Simulation summary

Sc2HfIn3 (P4/mmm)
functional: HSE06
DOS within ~0.2 eV of E_F: 0.655 states/eV per atom